DFT results

TiGe [Cmcm] by DFT (r2SCAN) → EFG tensor eigenvalue Vzz for Ti -1.17 ×10²¹ V/m², (Vxx − Vyy)/Vzz at the Ti site 0.42, Ti quadrupolar coupling constant CQ (absolute value) 6.97 MHz, position of the highest-frequency peak in the titanium NQR spectrum 1.47 MHz, EFG tensor eigenvalue Vzz for Ge -5.68 ×10²¹ V/m², (Vxx − Vyy)/Vzz at the Ge site 0.70
RbSrBO3 [P63/mmc] by DFT (r2SCAN) → EFG tensor eigenvalue Vzz for Rb 13.3 ×10²¹ V/m², (Vxx − Vyy)/Vzz at the Rb site 0.00, Rb quadrupolar coupling constant CQ (absolute value) 43.0 MHz, position of the highest-frequency peak in the rubidium NQR spectrum 21.5 MHz, EFG tensor eigenvalue Vzz for Sr -2.46 ×10²¹ V/m², (Vxx − Vyy)/Vzz at the Sr site 0.00
CaCo₃O(PO₄)₃ [P2₁/m] by r2SCAN+U → EFG tensor eigenvalue Vzz for Ca -1.88 ×10²¹ V/m², (Vxx − Vyy)/Vzz at the Ca site 0.71, Ca quadrupolar coupling constant CQ (absolute value) 1.86 MHz, position of the highest-frequency peak in the calcium NQR spectrum 0.377 MHz
Rb₂KMnO₄ [Imm2] by r2SCAN+U → EFG tensor eigenvalue Vzz for Rb 7.64 ×10²¹ V/m², (Vxx − Vyy)/Vzz at the Rb site 0.68, Rb quadrupolar coupling constant CQ (absolute value) 24.7 MHz, position of the highest-frequency peak in the rubidium NQR spectrum 13.3 MHz, EFG tensor eigenvalue Vzz for K -1.82 ×10²¹ V/m², (Vxx − Vyy)/Vzz at the K site 0.36
Ca₆Ge₂NF [Fm3̄m] by DFT (r2SCAN) → EFG tensor eigenvalue Vzz for Ca -2.85 ×10²¹ V/m², (Vxx − Vyy)/Vzz at the Ca site 0.00, Ca quadrupolar coupling constant CQ (absolute value) 2.81 MHz, position of the highest-frequency peak in the calcium NQR spectrum 0.602 MHz, EFG tensor eigenvalue Vzz for Ge 0.00 ×10²¹ V/m², EFG tensor eigenvalue Vzz for N 0.00 ×10²¹ V/m²
Na₃Pb₂US₆ [C2/m] by DFT (r2SCAN) → EFG tensor eigenvalue Vzz for Pb 1.75 ×10²¹ V/m², (Vxx − Vyy)/Vzz at the Pb site 0.64
SnO [Pmn21] by r2SCAN+rVV10 → EFG tensor eigenvalue Vzz for Sn -24.8 ×10²¹ V/m², (Vxx − Vyy)/Vzz at the Sn site 0.39, EFG tensor eigenvalue Vzz for O -6.42 ×10²¹ V/m², (Vxx − Vyy)/Vzz at the O site 0.10, O quadrupolar coupling constant CQ (absolute value) 3.97 MHz, position of the highest-frequency peak in the oxygen NQR spectrum 1.19 MHz
C13H14ClN3O2 [P21] by r2SCAN+rVV10 → EFG tensor eigenvalue Vzz for Cl 34.9 ×10²¹ V/m², (Vxx − Vyy)/Vzz at the Cl site 0.11, Cl quadrupolar coupling constant CQ (absolute value) 68.9 MHz, position of the highest-frequency peak in the chlorine NQR spectrum 34.5 MHz
Sr₃NiC₄ [C2/m] by DFT (r2SCAN) → EFG tensor eigenvalue Vzz for Ni -4.90 ×10²¹ V/m², (Vxx − Vyy)/Vzz at the Ni site 0.13, Ni quadrupolar coupling constant CQ (absolute value) 19.2 MHz, position of the highest-frequency peak in the nickel NQR spectrum 9.62 MHz
ScNi₃Al₉ [R32] by DFT (r2SCAN) → EFG tensor eigenvalue Vzz for Sc 0.38 ×10²¹ V/m², (Vxx − Vyy)/Vzz at the Sc site 0.00, Sc quadrupolar coupling constant CQ (absolute value) 2.01 MHz, position of the highest-frequency peak in the scandium NQR spectrum 0.430 MHz, EFG tensor eigenvalue Vzz for Ni 0.97 ×10²¹ V/m², (Vxx − Vyy)/Vzz at the Ni site 0.79
NaUSiO₅ [C2/c] by r2SCAN+U → EFG tensor eigenvalue Vzz for Na -1.68 ×10²¹ V/m², (Vxx − Vyy)/Vzz at the Na site 0.82, Na quadrupolar coupling constant CQ (absolute value) 4.23 MHz, position of the highest-frequency peak in the sodium NQR spectrum 2.34 MHz, EFG tensor eigenvalue Vzz for Si -0.70 ×10²¹ V/m², (Vxx − Vyy)/Vzz at the Si site 0.60
BaYAuSeS₂ [Cmcm] by r2SCAN+rVV10 → EFG tensor eigenvalue Vzz for Se -12.7 ×10²¹ V/m², (Vxx − Vyy)/Vzz at the Se site 0.13, EFG tensor eigenvalue Vzz for S 9.13 ×10²¹ V/m², (Vxx − Vyy)/Vzz at the S site 0.15, S quadrupolar coupling constant CQ (absolute value) 15.3 MHz, position of the highest-frequency peak in the sulfur NQR spectrum 7.69 MHz
Zr₂AgAl [I4/mmm] by DFT (r2SCAN) → EFG tensor eigenvalue Vzz for Al -2.23 ×10²¹ V/m², (Vxx − Vyy)/Vzz at the Al site 0.00, Al quadrupolar coupling constant CQ (absolute value) 7.89 MHz, position of the highest-frequency peak in the aluminum NQR spectrum 2.37 MHz
Sr₂MnRh₃As₄ [P4̄m2] by DFT (r2SCAN) → EFG tensor eigenvalue Vzz for Sr -0.86 ×10²¹ V/m², (Vxx − Vyy)/Vzz at the Sr site 0.05, Sr quadrupolar coupling constant CQ (absolute value) 6.37 MHz, position of the highest-frequency peak in the strontium NQR spectrum 1.06 MHz, EFG tensor eigenvalue Vzz for Mn 1.66 ×10²¹ V/m², (Vxx − Vyy)/Vzz at the Mn site 0.46
La₂AgZn₄Ga₃ [P4̄m2] by DFT (r2SCAN) → EFG tensor eigenvalue Vzz for La 6.27 ×10²¹ V/m², (Vxx − Vyy)/Vzz at the La site 0.54, La quadrupolar coupling constant CQ (absolute value) 31.2 MHz, position of the highest-frequency peak in the lanthanum NQR spectrum 6.49 MHz, EFG tensor eigenvalue Vzz for Ag -1.46 ×10²¹ V/m², (Vxx − Vyy)/Vzz at the Ag site 0.00
C₄H₄ON₂S [P1̄] by r2SCAN+rVV10 → EFG tensor eigenvalue Vzz for O -13.8 ×10²¹ V/m², (Vxx − Vyy)/Vzz at the O site 0.43, O quadrupolar coupling constant CQ (absolute value) 8.53 MHz, position of the highest-frequency peak in the oxygen NQR spectrum 2.48 MHz, EFG tensor eigenvalue Vzz for S 21.0 ×10²¹ V/m², (Vxx − Vyy)/Vzz at the S site 0.61
Ag₈In₂Ga [C2/m] by DFT (r2SCAN) → EFG tensor eigenvalue Vzz for In -2.57 ×10²¹ V/m², (Vxx − Vyy)/Vzz at the In site 0.23, In quadrupolar coupling constant CQ (absolute value) 47.9 MHz, position of the highest-frequency peak in the indium NQR spectrum 7.95 MHz, EFG tensor eigenvalue Vzz for Ga 0.75 ×10²¹ V/m², (Vxx − Vyy)/Vzz at the Ga site 0.26
AuSb₂P [Cm] by DFT (r2SCAN) → EFG tensor eigenvalue Vzz for P -1.01 ×10²¹ V/m², (Vxx − Vyy)/Vzz at the P site 0.90
LaAu₃Si₂ [C2/m] by DFT (r2SCAN) → EFG tensor eigenvalue Vzz for La -2.72 ×10²¹ V/m², (Vxx − Vyy)/Vzz at the La site 0.63, La quadrupolar coupling constant CQ (absolute value) 13.5 MHz, position of the highest-frequency peak in the lanthanum NQR spectrum 2.78 MHz
In₃CrO₆ [R3̄] by r2SCAN+U → EFG tensor eigenvalue Vzz for In -5.54 ×10²¹ V/m², (Vxx − Vyy)/Vzz at the In site 0.50, In quadrupolar coupling constant CQ (absolute value) 103 MHz, position of the highest-frequency peak in the indium NQR spectrum 16.9 MHz
TiNi5Pt6 [Cmmm] by DFT (r2SCAN) → EFG tensor eigenvalue Vzz for Ti -1.48 ×10²¹ V/m², (Vxx − Vyy)/Vzz at the Ti site 0.90, Ti quadrupolar coupling constant CQ (absolute value) 8.84 MHz, position of the highest-frequency peak in the titanium NQR spectrum 1.73 MHz
CdGa₂Br₂Cl₆ [P3̄] by r2SCAN+rVV10 → EFG tensor eigenvalue Vzz for Br 50.4 ×10²¹ V/m², (Vxx − Vyy)/Vzz at the Br site 0.00, Br quadrupolar coupling constant CQ (absolute value) 376 MHz, position of the highest-frequency peak in the bromine NQR spectrum 188 MHz, EFG tensor eigenvalue Vzz for Cl 16.9 ×10²¹ V/m², (Vxx − Vyy)/Vzz at the Cl site 0.51
Ca₂YPt [P4mm] by DFT (r2SCAN) → EFG tensor eigenvalue Vzz for Y 3.24 ×10²¹ V/m², (Vxx − Vyy)/Vzz at the Y site 0.00
Sr₂Pd₄CuAs₃ [P4̄m2] by DFT (r2SCAN) → EFG tensor eigenvalue Vzz for Sr -0.36 ×10²¹ V/m², (Vxx − Vyy)/Vzz at the Sr site 0.34, Sr quadrupolar coupling constant CQ (absolute value) 2.62 MHz, position of the highest-frequency peak in the strontium NQR spectrum 0.433 MHz, EFG tensor eigenvalue Vzz for Cu 2.88 ×10²¹ V/m², (Vxx − Vyy)/Vzz at the Cu site 0.00
Ag₃ReBr₇ [Cm] by r2SCAN+rVV10 → EFG tensor eigenvalue Vzz for Re 1.60 ×10²¹ V/m², (Vxx − Vyy)/Vzz at the Re site 0.90, Re quadrupolar coupling constant CQ (absolute value) 75.3 MHz, position of the highest-frequency peak in the rhenium NQR spectrum 20.2 MHz
Fr₅CuSb₂ [R3̄m] by r2SCAN+rVV10 → EFG tensor eigenvalue Vzz for Cu -8.07 ×10²¹ V/m², (Vxx − Vyy)/Vzz at the Cu site 0.00, Cu quadrupolar coupling constant CQ (absolute value) 42.9 MHz, position of the highest-frequency peak in the copper NQR spectrum 21.5 MHz, EFG tensor eigenvalue Vzz for Sb 0.133 ×10²¹ V/m², (Vxx − Vyy)/Vzz at the Sb site 0.00
BaInSn₂ [Pnma] by DFT (r2SCAN) → EFG tensor eigenvalue Vzz for Ba -2.41 ×10²¹ V/m², (Vxx − Vyy)/Vzz at the Ba site 0.16, Ba quadrupolar coupling constant CQ (absolute value) 13.7 MHz, position of the highest-frequency peak in the barium NQR spectrum 6.89 MHz, EFG tensor eigenvalue Vzz for In 4.25 ×10²¹ V/m², (Vxx − Vyy)/Vzz at the In site 0.88
Fe₄Pd₁₅Sn [P4/mmm] by DFT (r2SCAN) → EFG tensor eigenvalue Vzz for Sn 0.48 ×10²¹ V/m², (Vxx − Vyy)/Vzz at the Sn site 0.00
Ba₃Hf₂TiO₉ [P3̄m1] by DFT (r2SCAN) → EFG tensor eigenvalue Vzz for Hf -0.77 ×10²¹ V/m², (Vxx − Vyy)/Vzz at the Hf site 0.00, Hf quadrupolar coupling constant CQ (absolute value) 62.8 MHz, position of the highest-frequency peak in the hafnium NQR spectrum 13.5 MHz, EFG tensor eigenvalue Vzz for Ti 0.20 ×10²¹ V/m², (Vxx − Vyy)/Vzz at the Ti site 0.00
LaYGeS [R3m] by r2SCAN+rVV10 → EFG tensor eigenvalue Vzz for Ge -0.25 ×10²¹ V/m², (Vxx − Vyy)/Vzz at the Ge site 0.00, Ge quadrupolar coupling constant CQ (absolute value) 1.17 MHz, position of the highest-frequency peak in the germanium NQR spectrum 0.195 MHz, EFG tensor eigenvalue Vzz for S -1.87 ×10²¹ V/m², (Vxx − Vyy)/Vzz at the S site 0.00
Ca₂CdSbP [Cmc2₁] by r2SCAN+rVV10 → EFG tensor eigenvalue Vzz for P 4.72 ×10²¹ V/m², (Vxx − Vyy)/Vzz at the P site 0.21
SrCa₃N₂Br₂ [Pm] by DFT (r2SCAN) → EFG tensor eigenvalue Vzz for Sr -1.35 ×10²¹ V/m², (Vxx − Vyy)/Vzz at the Sr site 0.84, Sr quadrupolar coupling constant CQ (absolute value) 9.97 MHz, position of the highest-frequency peak in the strontium NQR spectrum 1.56 MHz